1. tetragonal germania, Ga_Ge: r²SCAN, against HSE06's band edges dopant acceptor level above the valence-band top 0.66 eV, defect's deepest level, from the nearer band edge 0.66 eV
2. chalcopyrite silver aluminium sulfide, Be_Al: r²SCAN+rVV10, against HSE06's band edges dopant acceptor level above the valence-band top 0.59 eV, defect's deepest level, from the nearer band edge 0.59 eV
3. rhombohedral beryllia (BeO) (R3m), Li_Be: r²SCAN, against HSE06's band edges dopant acceptor level above the valence-band top 1.83 eV, defect's deepest level, from the nearer band edge 1.83 eV
4. cubic LiCuTe (F-43m), Sb_Te: r²SCAN+rVV10, against HSE06's band edges dopant acceptor level above the valence-band top 0.11 eV, defect's deepest level, from the nearer band edge 0.11 eV
5. monoclinic SbO2F (P21/c), Ge_Sb: r²SCAN+rVV10, against HSE06's band edges dopant acceptor level above the valence-band top 1.67 eV, defect's deepest level, from the nearer band edge 1.63 eV
6. rhombohedral NaScS2 (R-3m), P_S: r²SCAN+rVV10, against HSE06's band edges dopant acceptor level above the valence-band top 0.98 eV, defect's deepest level, from the nearer band edge 0.98 eV
7. monoclinic Sr2P2Se6 (P21/c), Si_P: r²SCAN, against HSE06's band edges dopant acceptor level above the valence-band top 0.65 eV, defect's deepest level, from the nearer band edge 0.65 eV
8. tetragonal Mg3BeTe4 (I-42m), Li_Mg: r²SCAN, against HSE06's band edges dopant acceptor level above the valence-band top 0.65 eV, defect's deepest level, from the nearer band edge 0.65 eV